{"formula": "amorphous InGaZnO4", "case": "O atom (bonded to 3 In, 1 Ga and 1 Zn; 2.75 Å from the defect) at interstitial H (charge -1; as a hydroxyl; nearest metals Zn at 2.5 Å, Zn at 2.6 Å, In at 2.6 Å, In at 2.8 Å and Ga at 2.9 Å)", "xc": "LAK on r2SCAN geometries", "remark": "such values missed their lab check; a learned potential made the glass; metals trap two of the electrons, and in HSE06 such forms are almost never as stable as charge +1; includes a lasting rearrangement of the glass; the sign means little, as η is near 1", "¹⁷O NMR quadrupolar coupling parameter C_Q [MHz]": -1.77}